Calculated properties

formula	space group	system	functional	remark	result
third intermediate in the aqueous cleavage of the Si-Si bond of SiH2(NH2)-SiH3 (a cluster model of silicon-rich nitride) by HF	-	3 further explicit waters, etchant at 1 mol/L, associative path; at this point: with the bond broken and a new group on the center	B3LYP-D4/C-PCM	-	Si–Si distance to the leaving group 5.813 Å
(10-10) surface of AlN with one OH group bound to each outermost aluminum atom and one hydrogen atom to each outermost nitrogen atom	-	surface O atom (bonded to Al, and to W of the adsorbate; level with the adsorbate-free surface's top heavy atom) beside the adsorbed product of the step O-H* + WF6 → O-WF5* + HF, adsorption density 1.08 nm⁻²	r2SCAN+rVV10	the surface is metastable, as it has a lower form; the product may have lower forms	r(O-Al) 1.78 Å; O–W bond length to the adsorbate 1.81 Å
ligand redistribution AlH(CH3)2(g) + TiCl4(g) → AlH(CH3)Cl(g) + Ti(CH3)Cl3(g)	-	-	CCSD(T)//ωB97X-D3(BJ)	not checked against measurements	reaction enthalpy ΔH_r (298 K) -13.9 kJ mol⁻¹
wurtzite GaN	-	Al interstitial (Al_i), q = +1	HSE06	rough, as an atom is too loosely held to be harmonic	radial force constant k_r between Al and each of its 3 nearest N neighbours 7.6 eV/Å²; k_stretch(Al–N) for the 4th nearest N 2.8 eV/Å²; spring constant for stretching between aluminum and the closest gallium atom 14.7 eV/Å²
hexagonal La2O3	P-3m1	Si–Sr defect pair (SiLa–SrLa), charge 0, C1 but nearly Cs symmetry, local vibrational mode: the 3rd highest of 4, mainly a stretch of O-Si	r²SCAN	its lab check passed, but had no case like this	ω_harm 809 cm-1; ω_harm (defect ²⁸Si → ³⁰Si) 804 cm-1
MgO	Fm-3m	Pb on Mg's site, net spin 0 μB at charge +2 and 1 μB at charge +1	HSE06	such values missed their lab check	Franck–Condon shift d_FC in charge state +2, from the geometry of charge state +1 1.40 eV; Huang–Rhys factor on the q = +2 potential energy surface, starting from the q = +1 structure 17; energy of the effective phonon mode at charge +2, 1D configuration coordinate for the +2/+1 transition 80 meV; Franck–Condon shift d_FC in charge state +1, from the geometry of charge state +2 1.49 eV; Huang–Rhys factor on the q = +1 potential energy surface, starting from the q = +2 structure 18; energy of the effective phonon mode at charge +1, 1D configuration coordinate for the +2/+1 transition 80 meV
Ta(110) with 3.3 F/nm² on the terrace	-	etch step *TaO + *F → TaOF(g) (the Ta is an adatom, and takes F from the terrace), surface area of 1.23 nm² per cell	r2SCAN+rVV10	not checked against measurements; a higher saddle may lie on the way	activation energy 0.61 eV; E_TS − E_products(ads) 0.84 eV; maximum energy climb along the path through desorption, from any state to a later one 5.78 eV
V_O near the SiO2/Al0.25Ga0.75N interface on the polar faces of Al0.25Ga0.75N	-	3.6 Å deep in a-SiO2 beyond interface no. 1 (metal-polar Al0.25Ga0.75N(0001)), site bound to 2 Si	r²SCAN	one site in one model; the same calculation in HSE06 missed its lab check	trap energy E_T − E_V for the +2/+1 transition, with respect to the Al0.25Ga0.75N valence band 1.88 eV; trap energy E_T − E_V for the +1/0 transition, with respect to the Al0.25Ga0.75N valence band 2.45 eV
a-InGaZnO4 model prepared by cooling at 3 K/ps	-	non-defective	HSE06 on r2SCAN geometries	such values missed their lab check; a learned potential made the glass	highest average absolute ⁶⁷Zn quadrupole coupling constant C_Q of 8 quenched models 24.7 MHz; 1σ inter-sample scatter of the mean ⁶⁷Zn NQCC magnitude, C_Q, over 8 quenched models 1.1 MHz; average magnitude of the ⁷¹Ga quadrupole coupling constant C_Q, mean of 8 quenched samples 16.5 MHz; mean size of the quadrupole coupling C_Q of ⁷¹Ga, lowest of 8 quenched samples 15.2 MHz; average magnitude of the ⁷¹Ga quadrupole coupling constant C_Q, maximum of 8 quenched samples 18.2 MHz; 1σ scatter of the mean quadrupole coupling constant magnitude C_Q of ⁷¹Ga over 8 quenched samples 1.0 MHz
amorphous In-Ga-Zn oxide (In:Ga:Zn = 1:1:4)	-	12 In atoms, defect-free, quenched sample 6	HSE06 on r2SCAN geometries	such values missed their lab check, which had only other elements; a learned potential made the glass	mean abs(C_Q) of In-115 over all sites 249 MHz; magnitude of the ¹¹⁵In quadrupole coupling constant C_Q averaged over the 7 atoms with 5 O nearest neighbors 238 MHz; magnitude of the ¹¹⁵In quadrupole coupling constant C_Q averaged over the 4 atoms with 6 O nearest neighbors 255 MHz
the aqueous cleavage of the Si-H bond of Si(OH)-H on an edge of a ten-atom cage cut from silicon and capped with H, as on a (100) face (a cluster model of silicon) by water (helped by NH3)	-	3 further explicit waters, etchant at 1 mol/L, associative path	r2SCAN-D4/SMD//B3LYP-D4	this method missed its lab check; no saddle was found, so a constrained structure stands in for it	ΔG_TS2 relative to the free reactants (Si-H breaking, T = 25 °C) 68.7 kJ mol⁻¹
4H-SiC	P6_3mc	pair made of antisite Si on the C sublattice and Si-site vanadium, 4H polytype, charge -1, spin 1, on the quasi-cubic site of C and the quasi-cubic site of Si, about C3v symmetry, nucleus: Si with 4 C at 1.84 to 1.89 Å, 3.18 Å from the atom with the most spin, mean of 6 alike	PBEsol on HSE06 geometries	-	Voronoi spin population of the atom 0.010 electrons
otherwise clean GaSb(110)	-	reaction C2H5* + H* → C2H6(g) (recombinative desorption) at two top atoms that face each other across a trough (Ga-C2H5 and Sb-H), 1.58 nm² cell	transition-state theory on rev-vdW-DF2//r2SCAN+rVV10	r2SCAN+rVV10 missed its lab check on barriers	base-10 logarithm of the barrier-crossing rate constant in s⁻¹ at 400 °C 5.9; base-10 logarithm of the barrier-crossing rate constant in s⁻¹ at 550 °C 7.1; base-10 logarithm of the barrier-crossing rate constant in s⁻¹ at 700 °C 8.0
amorphous Si3N4 surface terminated with 4.3 NH2 and 4.3 NH groups per nm²	-	band of the antisymmetric N-H stretch of NH2 bonded to Si (the higher in wavenumber of 2 such; one mode per cell) at the reacting site after the step N-H* + SiMe3(NMe2) → N-SiMe3* + HNMe2, in-plane cell area of 1.2 nm²	rev-vdW-DF2	not checked against measurements; one small patch, and a learned potential made the glass; the product may have lower forms	absolute IR intensity A per cell (E-field perpendicular to the surface) 2.1 km/mol
amorphous HfO2 with 6.7 OH per nm², then modified (OH replaced by Br: 0.8 per nm²)	-	recoil ejection of Br from the surface, kick along the outward normal to the Br atom, which has 1 Br-Hf bond to the surface and is outermost, 1.19 nm² cell at 0 K	PBEsol on r2SCAN geometries	not checked against measurements; a learned potential made the glass	neutral Br removal energy at frozen geometry 5.33 eV
aqueous wet-etch step in which water breaks the Si-Br bond of the post-halogen-etch silicon model cluster Si(SiH3)3-Br	-	extra explicit H2O: 6, medium: pure water, mechanism: associative	PBE0-D3(BJ)/SMD//B3LYP-D4	this method missed its lab check; rough, as its top isn't a saddle	Δ‡G at 25 °C (greatest increase from the reactants or any preceding local minimum) 27.6 kJ mol⁻¹; log10 of the Eyring rate constant per bond (s⁻¹) in pure water at 25 °C 8.0
zircon-type HfSiO4	-	Ti–vacancy defect pair (TiHf–VO), charge -2, spin 1, about Cs symmetry, nucleus: Hf with 7 O at 2.07 to 2.27 Å, 3.28 Å from the atom with the most spin	HSE06	hardly checked against measurements for such a metal; the isotropic part lacks core polarization	¹⁷⁷Hf HFC principal value A_ii (lowest in magnitude) 5.21 MHz; ¹⁷⁷Hf principal hyperfine coupling constant (middle by magnitude) 6.42 MHz; ¹⁷⁷Hf HFC principal value A_ii (greatest in magnitude) 10.1 MHz
CuAl2	I4/mcm	cleavage on the (110) plane, C16 structure, cut between atomic planes 1.35 Å apart, with 1 Al per cell outermost on one side and 2 Al per cell on the other	r²SCAN	-	cleavage stress σ at an opening of 1.05 Å (unrelaxed) 13.1 GPa; cleavage stress σ at an opening of 1.4 Å (unrelaxed) 8.43 GPa; cleavage stress σ at an opening of 1.9 Å (unrelaxed) 4.30 GPa; cleavage stress σ at an opening of 2.6 Å (unrelaxed) 2.04 GPa; cleavage stress σ at an opening of 3.6 Å (unrelaxed) 0.60 GPa
AlH(CH3)2 adsorbed on an aluminum-terminated RuAl(100) slab precovered with 13.0 fluorine atoms per nm²	-	in-plane cell area 1.07 nm²	r2SCAN+rVV10//rev-vdW-DF2	the same calculation in rev-vdW-DF2 missed its lab check on clean surfaces; the surface itself rearranges	E_ads (negative if bound) -1.93 eV
a-In–Ga–Zn–O with cation ratio In:Ga:Zn = 5:1:3	-	O atom (bonded to 3 In; 3.57 Å from the defect) at an O vacancy holding one H (charge -1; as H on metal; the missing O was bonded to 3 In and 1 Zn; nearest metals In at 1.6 Å, In at 2.0 Å, Zn at 2.1 Å, In at 2.7 Å and In at 3.4 Å)	LAK on r2SCAN geometries	such values missed their lab check; a learned potential made the glass; it may ionize in a larger cell; metals trap two of the electrons, and in HSE06 such forms are almost never as stable as charge +1	¹⁷O QCC (C_Q) 4.02 MHz
[Ru(C10H12N2O8)(H2O)]²⁻ dianion in the aqueous phase	-	octahedral, singlet, ligand bound by 2 amine N and 3 carboxyl O; ligand, in any protonation state: ethylenediaminetetraacetate	B3LYP-D4/C-PCM with no outer waters	-	highest ν_harm 3806 cm-1
uncoated rutile-phase SnO2(110)	-	ordered monolayer of the carboxylic acid C13H23F3O2 (R-COOH → RCOO* + H*, R = 12,12,12-trifluorododecyl, H* on a surface anion), 3.11 × 10¹⁴ molecules/cm², 2 per cell	r2SCAN+rVV10 on rev-vdW-DF2 geometries	not checked against measurements; sensitive to the slab's thickness	ΔE_rxn per molecule (vs uncoated surface + gas, negative if favourable) -3.60 eV
amorphous indium zinc oxide with an atomic In:Zn ratio of 1:5	-	In atom (bonded to 5 O; 3.90 Å from the defect) at an O vacancy holding one H (charge +1; as H on metal; the missing O was bonded to 1 In and 3 Zn; nearest metals Zn at 2.0 Å, Zn at 2.2 Å, In at 2.6 Å, Zn at 2.7 Å and Zn at 3.2 Å)	LAK on r2SCAN geometries	such values missed their lab check, which had only other elements; a learned potential made the glass	¹¹⁵In quadrupole coupling C_Q (eQV_zz/h) -153 MHz
a Si dangling bond (backed by three O) with added O near the interface of SiO2 on Si0.75Ge0.25(001) strained to Si	-	3.6 Å into the amorphous SiO2 from interface 2	HSE06	one site in one model; the passivant also bonds to other atoms	total spin magnetisation in charge state -1 0.00 Bohr magnetons; O–Si bond length, the shortest bond of the O atom, in charge state -1 1.625 Å; partial charge of the oxygen atom from intrinsic atomic orbitals, charge state -1 -0.94 e